optB88-vdW on rev-vdW-DF2 geometries run on bare (110) surface of RuO2, ordered monolayer of the phosphonic acid C8H19O3P (R-PO(OH)2 → RPO3H* + H*, R = octyl, H* on a surface anion) (remark: this kind of calculation missed its lab check; r2SCAN+rVV10's magnetism here may be an artefact; at one density or more, not every molecule is bonded to the surface; at one density or more, protons moved, so the layer isn't quite the equation's product; at one density or more, without spin, though the layer may be magnetic) finished: most favourable monolayer density in terms of energy per molecule (of 2.55, 3.4 and 5.1) = 2.55 molecules/nm²
rev-vdW-DF2 run on Ti(0001) (clean surface), ordered monolayer of the carboxylic acid C5H10O2 (R-COOH → RCOO* + ½ H2, R = butyl) (remark: this kind of calculation missed its lab check; r2SCAN+rVV10's magnetism here may be an artefact; at one density or more, a carboxylate has bent over, and binds through its carbon too; at one density or more, without spin, though the layer may be magnetic) finished: most favourable monolayer density in terms of energy per molecule (of 3.85, 4.49 and 5.39) = 3.85 molecules/nm²
optB88-vdW on rev-vdW-DF2 geometries run on bare (100) surface of MgO, ordered monolayer of the carboxylic acid C13H26O2 (R-COOH → RCOO* + H*, R = dodecyl, H* on a surface anion) (remark: this kind of calculation missed its lab check) finished: most favourable monolayer density in terms of energy per molecule (of 3.25, 3.79 and 4.55) = 4.55 molecules/nm²
r2SCAN+rVV10 on rev-vdW-DF2 geometries run on Al(111) (clean surface), ordered monolayer of the sulfonic acid C8H18O3S (R-SO3H → RSO3* + ½ H2, R = octyl) (remark: this kind of calculation missed its lab check) finished: most favourable monolayer density in terms of energy per molecule (of 3.63, 4.15 and 4.84) = 3.63 molecules/nm²
r2SCAN+rVV10 on rev-vdW-DF2 geometries run on Rh(111) (clean surface), ordered monolayer of the alcohol C12H26O (R-OH → RO* + ½ H2, R = dodecyl) (remark: this kind of calculation missed its lab check) finished: most favourable monolayer density in terms of energy per molecule (of 4.02, 4.6 and 5.36) = 4.02 molecules/nm²
rev-vdW-DF2 run on bare RuAl(110), ordered monolayer of the thiol C12H26S (R-SH → RS* + ½ H2, R = dodecyl) (remark: this kind of calculation missed its lab check; r2SCAN+rVV10's magnetism here may be an artefact) finished: most favourable monolayer density in terms of energy per molecule (of 3.19, 3.99 and 5.32) = 3.99 molecules/nm²
r2SCAN+rVV10 on rev-vdW-DF2 geometries run on hydroxyl-terminated α-Al2O3(1-102) (4.1 terminal + 4.1 bridging OH per nm²), ordered monolayer of the aminosilane C14H16F17NSi (O-H* + R-SiMe2(NMe2) → O-SiMe2R* + HNMe2, R = 1H,1H,2H,2H-perfluorodecyl) (remark: this kind of calculation missed its lab check) finished: packing density with the lower energy per molecule (2.05 vs. 2.74) = 2.05 molecules/nm²
BEEF-vdW on rev-vdW-DF2 geometries run on Co(0001) (clean surface), ordered monolayer of the carboxylic acid C12H22O2 (R-COOH → RCOO* + ½ H2, R = undec-10-enyl) (remark: this kind of calculation missed its lab check) finished: most favourable monolayer density in terms of energy per molecule (of 3.81, 4.76 and 5.44) = 3.81 molecules/nm²
rev-vdW-DF2 run on bare Ru(10-10), ordered monolayer of the phosphonic acid C8H19O3P (R-PO(OH)2 → RPO3H* + ½ H2, R = octyl) (remark: this kind of calculation missed its lab check) finished: packing density with the lower energy per molecule (3.49 vs. 4.36) = 4.36 molecules/nm²
rev-vdW-DF2 run on Cu(100) (clean surface), ordered monolayer of the thiol C7H8S (R-SH → RS* + ½ H2, R = benzyl) (remark: this kind of calculation missed its lab check; without the metal adatoms that real thiolates bind) finished: most favourable monolayer density in terms of energy per molecule (of 3.94, 4.51 and 5.26) = 3.94 molecules/nm²
rev-vdW-DF2 run on clean wurtzite ZnO(10-10) slab, ordered monolayer of the carboxylic acid C12H22O2 (R-COOH → RCOO* + H*, R = undec-10-enyl, H* on a surface anion) (remark: this kind of calculation missed its lab check) finished: most favourable monolayer density in terms of energy per molecule (of 2.98, 3.98 and 4.47) = 2.98 molecules/nm²
rev-vdW-DF2 run on bare La2O3(0001) in its hexagonal polymorph, ordered monolayer of the phosphonic acid C8H19O3P (R-PO(OH)2 → RPO3H* + H*, R = octyl, H* on a surface anion) (remark: this kind of calculation missed its lab check; at one density or more, protons moved, so the layer isn't quite the equation's product; at one density or more, includes a rearrangement of the surface) finished: most favourable monolayer density in terms of energy per molecule (of 2.99, 3.74 and 4.99) = 2.99 molecules/nm²
r2SCAN+rVV10 on rev-vdW-DF2 geometries run on Mo(110) (clean surface), ordered monolayer of the alcohol C8H18O (R-OH → RO* + ½ H2, R = octyl) (remark: this kind of calculation missed its lab check) finished: most favourable monolayer density in terms of energy per molecule (of 3.58, 4.09 and 4.77) = 3.58 molecules/nm²
rev-vdW-DF2 run on Ir(111) (clean surface), ordered monolayer of the carboxylic acid C12H22O2 (R-COOH → RCOO* + ½ H2, R = undec-10-enyl) (remark: this kind of calculation missed its lab check) finished: most favourable monolayer density in terms of energy per molecule (of 3.93, 4.49 and 5.24) = 4.49 molecules/nm²
rev-vdW-DF2 run on bare Ag(111), ordered monolayer of the phosphonic acid C11H25O4P (R-PO(OH)2 → RPO3H* + ½ H2, R = 11-hydroxyundecyl) (remark: this kind of calculation missed its lab check) finished: most favourable monolayer density in terms of energy per molecule (of 3.47, 3.97 and 4.63) = 3.97 molecules/nm²
BEEF-vdW on rev-vdW-DF2 geometries run on bare NiAl(110), ordered monolayer of the carboxylic acid C9H18O2 (R-COOH → RCOO* + ½ H2, R = octyl) (remark: this kind of calculation missed its lab check) finished: packing density with the lower energy per molecule (3.46 vs. 4.33) = 4.33 molecules/nm²